Simulation summary

substitutionally Mo-doped Zn$_{2}$SnO$_{4}$ (P$_{4122}$) (12.5% of Zn sites, 3.1×10²¹ cm⁻³), periodic array of neutral dopants, site beside 6 O, at the undoped r2SCAN lattice, no spin-orbit coupling / LAK on r2SCAN geometries (remark: not checked against measurements; the valence band edge is ill-defined) / calculated mean energy of the majority-spin impurity band in the gap (above the valence band edge) 1.68 eV / calculated bottom of the majority-spin impurity band in the gap (above the valence band edge) 1.29 eV / calculated top of the majority-spin impurity band in the gap (above the valence band edge) 1.89 eV / filling of the majority-spin impurity band in the gap 100 % / share on Mo of the majority-spin impurity band in the gap 78 % / share on Mo's neighbors of the majority-spin impurity band in the gap 14 %
amorphous Ga-Zn oxide (Ga:Zn = 1:2), O atom (bonded to 1 Ga and 3 Zn; 3.23 Å from the defect) at an O vacancy (charge 0; the missing O was bonded to 2 Ga and 1 Zn; nearest metals Zn at 1.5 Å, Ga at 1.9 Å, Ga at 2.4 Å, Zn at 3.2 Å and Zn at 3.4 Å) / DFT (r2SCAN) (remark: not checked against measurements; a learned potential made the glass; with the core hole its sign may differ) / initial-state O 1s binding-energy shift (relative to its element's mean in the defect-free film) 0.51 eV / initial-state O 1s binding-energy shift (relative to the same atom without the defect) -0.15 eV
Sb2Te3, recoiling Sb atom, tetradymite structure, bonded to 6 Te, 140-atom cell at 0 K, at r2SCAN+rVV10's lattice, kicked along [-0.84 1 -0.16 -0.28], 14° from pointing at a bonded neighbour, on a line that passes 0.8 Å from the Te atom 3.1 Å ahead, one trajectory after a recoil of 10.9 eV / r2SCAN molecular dynamics / distance of the struck atom from its site (at 80.01 fs) 1.57 Å / distance of the struck atom from its site (at 119.51 fs) 1.60 Å / distance of the struck atom from its site (at 174.31 fs) 1.44 Å / distance of the struck atom from its site (at 255.75 fs) 0.82 Å / distance of the struck atom from its site (at 383.25 fs) 0.20 Å / distance of the struck atom from its site (at 578.25 fs) 0.69 Å
adsorbate-free Mo(110), Al atom (bonded to 3 N, and to 3 Mo of the surface) of intact adsorbed Al(NMe2)3, coverage 0.89 per nm² / r2SCAN+rVV10 / shortest bond length Al-N 1.90 Å / longest bond length Al-N 1.92 Å / shortest bond length Al-Mo (to the surface) 2.65 Å / longest bond length Al-Mo (to the surface) 2.74 Å / height above the adsorbate-free surface's top heavy atom 2.2 Å
antiferrodistortive SrTiO$_{3}$, substitutional cadmium impurity at the titanium site (CdTi), net spin 1 μB at charge +1 and 0 μB at charge 0, in a metastable form at charge 0 / hybrid DFT (HSE06) (remark: depends on the cell's size; may include a distortion of the host itself; from an extrapolated curve; such barriers missed their lab check, and real ones can be far lower) / Marcus capture barrier (electron capture at charge +1) 0.37 eV / classical capture barrier from the configuration-coordinate curves (hole capture at charge 0) 0.14 eV / Marcus capture barrier (hole capture at charge 0) 0.15 eV
SiH2Cl2 adsorbed on fluorinated α-Al2O3(1-102), with 8.2 terminal F and 8.2 bridging F per nm², coverage 0.82 per nm², intact / RPBE-D3//r2SCAN+rVV10 (remark: not checked against measurements; the surface is metastable, as it has a lower form) / adsorption energy (negative if bound) -0.26 eV
Ge/ZrN(100) (single adatom, bare surface) / r2SCAN+rVV10 (remark: not checked against measurements; the program warned about an electronic state) / adsorption energy from the free atom (negative if bound) -4.518 eV
Cu2O in Pn-3m, Cl on O's site, net spin 0 μB at charge +1 and 1 μB at charge 0 / DD-r2SCAN + one-dimensional multiphonon theory with HSE06 coupling (remark: it has rearranged away from the named sites; one charge is never the lowest (negative U); one vibration describes it poorly; such values missed their lab check badly, and real capture can be far faster) / direct multiphonon capture cross-section at 300 K (hole capture at charge 0) 5.1e-20 cm²
low-cristobalite SiO$_{2}$ (101) facet carrying trimethylsilyloxy groups at 2.4/nm² and OH at 2.4/nm², N atom (in a molecule with no bond to the surface; bonded to 2 H and C; accepting an H bond from O, donating 2 H bonds to O) of intact adsorbed (3-aminopropyl)triethoxysilane, coverage 0.61 per nm² / r2SCAN ΔSCF on r2SCAN+rVV10 geometries (remark: its lab check passed, but had no case like this; one of several forms of this termination) / core-level N 1s binding energy (from the vacuum level of the adsorbate-free surface, calibrated to one measured line) 403.92 eV
amorphous In-Ga-Zn-O (In:Ga:Zn = 10:1:1), In atom (bonded to 6 O; 2.72 Å from the defect) at interstitial H (charge -1; as a hydroxyl; nearest metals In at 2.4 Å, In at 2.7 Å, In at 2.8 Å, Ga at 2.9 Å and In at 3.4 Å) / LAK on r2SCAN geometries (remark: such values missed their lab check, which had only other elements; a learned potential made the glass; the structure isn't a minimum in HSE06; it may ionize in a larger cell; metals trap two of the electrons, and in HSE06 such forms are almost never as stable as charge +1; includes a lasting rearrangement of the glass) / quadrupole coupling C_Q of ¹¹⁵In -228 MHz
RuHF$_{4}$ + SiH$_{4}$ → RuH$_{2}$F$_{3}$ + SiH$_{3}$F TS (ligand exchange, gas phase), quartet path / ωB97X-D3(BJ) / Ru-F distance (breaking bond) 2.05 Å / Ru-F Mayer bond order (breaking bond) 0.40 / Si-H distance (breaking bond) 1.70 Å / Si-H Mayer bond order (breaking bond) 0.44 / Ru-H distance (forming bond) 1.82 Å / Ru-H Mayer bond order (forming bond) 0.49
Al(C2H5)2(hfac) adsorbed on Al/Cu-terminated θ-CuAl2(101), hfac: hexafluoroacetylacetonate / r2SCAN+rVV10//rev-vdW-DF2 (remark: the same calculation in rev-vdW-DF2 missed its lab check) / adsorption energy (negative if bound) -2.09 eV / formation energy (against Al(s), CH4(g), H2O(g), HF(g) and H2(g)) 9.63 eV
clean GaAs(110) surface, neutral Si atom on As's site, 1.35 nm² cell / r2SCAN+rVV10 (remark: this method missed its lab check) / segregation energy from the sixth atomic layer to the top atomic layer (negative if favourable) 0.06 eV / segregation energy from the sixth atomic layer to the second atomic layer (negative if favourable) -0.04 eV / segregation energy from the sixth atomic layer to the third atomic layer (negative if favourable) 0.00 eV / segregation energy from the sixth atomic layer to the fourth atomic layer (negative if favourable) -0.03 eV
zinc-blende SiGe in F-43m, Ga on Si's site next to interstitial O, an ordered alloy, charge -1, Cs symmetry, atom: the defect's O, with 1 Si and 1 Ge as neighbours / DFT (r2SCAN) / bond angle Si-O-Ge 138 degrees
R-type (parallel) bilayer GaS sliding from the AbbA BccB state to the AbbA CaaC state, under a vertical pressure of 1 GPa, sites lettered from the bottom, anions in capitals / rev-vdW-DF2 (remark: the same calculation in r2SCAN+rVV10 missed its lab check) / width of a shear domain wall (Frenkel-Kontorova model) 3.43 nm
GaAs in F-43m, Ge on Ga's site at the Ga core of the 30° Shockley partial, Burgers vector 1/6⟨112⟩, line along ⟨110⟩, glide plane (111), core structure: glide set, with its core atoms paired along the line, one defect per 16.0 Å of line / DFT (r2SCAN) / distance from Ge to its nearest atom (in the bulk, charge +1) 2.46 Å / Löwdin charge of Ge (in the bulk, charge +1) 0.25 e